Formula  Space group  System  Theory  Remark  Substitution energy [eV]
U$_{3}$Al$_{2}$Si$_{3}$  I4cm  $\mathrm{Nb_{U}}$ center (10-fold site), site fraction 1/12  SevenNet-0 (machine-learned potential)  -  -0.7
Sc2Sn3Bi  I41/amd  Zn substituting for Sn (next to 2 Bi, 6 Sc and 4 Sn), 1 in 12  LDA  doubtful: it includes the strain energy of another functional's geometry  0.5
GaBP2  P3m1  Si substituting for B (site 2 of 2), 1 in 8  r²SCAN  -  0.4
CdGa$_{4}$Sb$_{4}$Se  Cm  $\mathrm{Sn_{Sb}}$ center (site 2 of 4), site fraction 1/12  r2SCAN+SOC  doubtful: it includes the strain energy of another functional's geometry  0.8
PdNiF$_{6}$  R$\bar{3}$  $\mathrm{Co_{Ni}}$ center, site fraction 1/4  HSE06  doubtful: it includes the strain energy of another functional's geometry  -0.3
Cd$_{3}$Zn$_{4}$Se$_{7}$  R3  $\mathrm{Cu_{Cd}}$ center, site fraction 1/6  r2SCAN+D4  doubtful: it includes the strain energy of another functional's geometry  1.7
Ge$_{8}$SSe$_{5}$Te$_{2}$  Pm  $\mathrm{P_{Te}}$ center (site 2 of 2), site fraction 1/4  BEEF-vdW  -  1.0
magnesium ditantalate  P4$_{2}$/mnm  $\mathrm{Sb_{Ta}}$ center, site fraction 1/8  SCAN+rVV10  doubtful: it includes the strain energy of another functional's geometry  5.2
K$_{6}$CuSi$_{2}$O$_{8}$  P$\bar{1}$  $\mathrm{P_{O}}$ center (site 4 of 4), site fraction 1/16  vdW-DF2  doubtful: it includes the strain energy of another functional's geometry  5.9
CuAu-type NbIr  -  $\mathrm{Ta_{Nb}}$ center, site fraction 1/16  AM05  doubtful: it includes the strain energy of another functional's geometry  -0.1
WPt8  I4/mmm  Pd substituting for Pt (next to 10 Pt and 2 W), 1 in 24  r2SCAN+SOC  doubtful: it includes the strain energy of another functional's geometry  -0.1
CuAlSeTe  Cc  $\mathrm{P_{Te}}$ center, site fraction 1/10  PET-OMAD-S (machine-learned potential)  -  0.0
TiPd6In  P4/mmm  Nb substituting for Ti, 1 in 4  r²SCAN  -  0.6
D022 titanium trialuminide  I4/mmm  $\mathrm{As_{Al}}$ center (site 1 of 2), site fraction 1/27  PBEsol  -  -0.4
CaMgGa2  P4/mmm  Ag substituting for Mg, 1 in 8  PBEsol  -  0.4
YIrZn  Cmcm  $\mathrm{Co_{Ir}}$ center, site fraction 1/12  MACE-MPA-0 (machine-learned potential)  -  1.3
YbPt$_{2}$  Fd$\bar{3}$m  $\mathrm{Au_{Pt}}$ center, site fraction 1/16  r²SCAN  -  0.7
HfTi$_{3}$C$_{2}$As$_{2}$  P3m1  $\mathrm{Sc_{Ti}}$ center (site 1 of 3), site fraction 1/12  PBEsol  -  0.3
SrAgZn$_{2}$In  C2  $\mathrm{Au_{Ag}}$ center, site fraction 1/5  vdW-DF3-opt2  -  -0.8
Sn$_{2}$S$_{3}$Se  C2  $\mathrm{Sb_{S}}$ center (site 2 of 2), site fraction 1/18  PET-OMat-S (machine-learned potential)  -  1.4
Pd3In  Pm-3m  Li substituting for In, 1 in 8  PBEsol  -  1.1
Hf$_{2}$Se$_{3}$Te  P3m1  $\mathrm{Sb_{Te}}$ center (site 1 of 2), site fraction 1/8  MACE-MPA-0 (machine-learned potential)  doubtful: it includes the strain energy of another functional's geometry  1.5
CaLaCuSSe$_{2}$  Cmcm  $\mathrm{Sc_{Ca}}$ center, site fraction 1/6  HSE06  -  1.7
RbScTl$_{2}$Cl$_{6}$  R3  $\mathrm{Ni_{Tl}}$ center (site 1 of 2), site fraction 1/6  PBEsol  -  2.5
In$_{4}$Ga$_{3}$P$_{3}$Sb$_{4}$  P1  $\mathrm{Al_{In}}$ center (site 2 of 4), site fraction 1/8  HSE06  doubtful: it includes the strain energy of another functional's geometry  -0.3
InS  Pnnm  Fe substituting for S, 1 in 16  PET-OMat-S (machine-learned potential)  -  3.5
Pt2Ni2Cu2Al9  P-3m1  Zn substituting for Al (next to 6 Ni), 1 in 27  r2SCAN+SOC  doubtful: it includes the strain energy of another functional's geometry  0.8
antiperovskite Sr$_{3}$SnO  -  $\mathrm{S_{O}}$ center, site fraction 1/7  r2SCAN+D3(BJ)-ATM  -  2.3
Ba2LaTaO6  R-3  Sr substituting for Ta, 1 in 4  N12  doubtful: it includes the strain energy of another functional's geometry  9.1
Ta$_{2}$NbN$_{3}$  P$\bar{6}$  $\mathrm{Pb_{Nb}}$ center, site fraction 1/6  LAK  doubtful: it includes the strain energy of another functional's geometry  7.2
CuAu-ordered copper indium disulfide  -  $\mathrm{Ru_{In}}$ center, site fraction 1/8  PET-OMat-S+D3(BJ) (machine-learned potential)  -  2.0
Sn$_{3}$Ge$_{13}$  Cm  $\mathrm{Al_{Sn}}$ center (site 3 of 3), site fraction 1/6  r²SCAN  -  0.0